DFT results

crystal	space group	case	functional	remark	result
Cs₉InO₄	I4/mcm	In 3d, reference: indium, in space group 139	r2SCAN	-	EB referred to the Fermi level 444.15 eV; core-electron binding energy shift (ΔCEBE) 0.25 eV; initial-state contribution to the core-level shift -0.86 eV; screening contribution to ΔEB 1.11 eV
Sb₃O₂F₅	P2/c	-	r²SCAN+rVV10	-	E_above_hull 0.0 meV per atom; energy of cohesion 4.03 eV per atom; ρ_calc 5.01 g/cm^3; formation energy per atom including spin-orbit coupling -2.166 eV per atom
Y2AgS	Cmcm	-	r2SCAN	-	Drude plasma frequency in the a direction 4.0 eV; Drude plasma frequency along b 2.0 eV; c-axis plasma frequency 3.9 eV
Ag2CrS2F	P-3m1	-	r²SCAN and PBEsol+U	-	static k value 23.5
YCu₂InO₄	P3̄m1	-	r2SCAN	-	cell volume per atom 14.5 Å^3/atom
ZnPdF₆	R3̄	evaluated at temperature T = 300 K	r2SCAN	-	phononic part of the thermal conductivity for heat flow along the crystallographic a axis 6.1 W/(m·K); b-direction phonon thermal conductivity kph 6.1 W/(m·K); lattice thermal conductivity along the c axis 8.7 W/(m·K)
ZnNiFe₄O₈	R3m	evaluated at temperature T = 600 K	r²SCAN+U	-	size of cubic forces relative to harmonic forces in per cent for classical thermal motion 25; 100 × τ_4ph⁻¹/τ_total⁻¹ for heat-carrying modes 11; percent of lattice heat conduction due to interband phonon tunneling 24
Ga2SbAs	I-42d	-	r²SCAN+rVV10 and r²SCAN	-	mean optical dielectric constant 13.50
CaCu₂SiSe₄	I4̄2m	-	r2SCAN	-	maximum thickness-shear electromechanical coupling coefficient k² 18.7 %; maximum e31,f 0.99 C/m2; maximum energy harvesting figure of merit 9.7 GPa
Sc3TlB	Pm-3m	-	r2SCAN	-	phonon cutoff energy 65 meV
cubic strontium germanate	-	n-type carriers	r²SCAN + spin-orbit coupling	The undoped crystal's own electrons and holes change the coefficient by 10 μV/K or more up to 10¹⁸ per cm³ at 900 K, and the second set's often at heavier doping and lower temperature too. Those values hang on the gap, and on giving electrons and holes the same relaxation time. r2SCAN usually makes a gap too narrow. HSE06 gives these bands a gap of 2.01 eV	thermoelectric power at 600 K and a carrier density of 1e+18 cm⁻³ -367 uV/K; thermoelectric power at 600 K and a carrier density of 1e+19 cm⁻³ -181 uV/K; thermoelectric power at 600 K and a carrier density of 1e+20 cm⁻³ -56 uV/K
BaSn₂S₃	P2₁/m	n-type carriers	HSE06 + spin-orbit coupling	-	thermoelectric power at 900 K and a carrier density of 1e+18 cm⁻³ -617 uV/K; thermoelectric power at 900 K and a carrier density of 1e+19 cm⁻³ -419 uV/K; thermoelectric power at 900 K and a carrier density of 1e+20 cm⁻³ -223 uV/K; thermoelectric power at 900 K and a carrier density of 1e+21 cm⁻³ -73 uV/K
CaMn₂F₆	P4₂/mnm	-	r²SCAN+U and HSE06	-	ε_inf 2.16; ionic dielectric constant ε_ion 5.01; refr. index 1.47; n_max − n_min 0.030; reflectance in the transparent region below the gap 0.036; electronic polarizability 8.39 Å³ per formula unit
molybdenum(III) oxide	R3̄c	evaluated at temperature T = 300 K	r²SCAN+U	-	median mean free path of heat-carrying phonons 100 nm; median vg of heat-carrying phonons 3.7 km s⁻¹; median heat-carrier lifetime 27 ps
CH₅B₉Br₅Cs	P4/nmm	-	r²SCAN+rVV10	-	root mean square atomic displacement (Cs, ∥ c, 298 K) 0.194 Å; rms displacement of Cs perpendicular to c at 298 K 0.221 Å; root mean square atomic displacement (B, ∥ c, 298 K) 0.154 Å; rms displacement of B perpendicular to c at 298 K 0.155 Å; root mean square atomic displacement (C, ∥ c, 298 K) 0.140 Å; rms displacement of C perpendicular to c at 298 K 0.184 Å
LaZn₄	Cmcm	-	r2SCAN	-	ΔSC 0.17 meV; relative variation of the superconducting energy gap Δ 28 %; London length λL 64 nm; coherence length 360 nm; γ (with electron-phonon mass enhancement) 9.3 mJ/(K² mol of formula units); D(EF) including both spins 0.51 per eV per atom